First-principles data

| Crystal | Symmetry | Theory | ⟨V_Bader⟩(Y) [Å³] | ⟨V_Bader⟩(Mg) [Å³] | ⟨V_Bader⟩(Rh) [Å³] | ⟨V_Bader⟩(Cu) [Å³] |
|---|---|---|---|---|---|---|
| Cu2 Mg3 Rh1 Y3 | #189 | DFT-r2SCAN | 18.0 | 8.2 | 44.0 | 34.2 |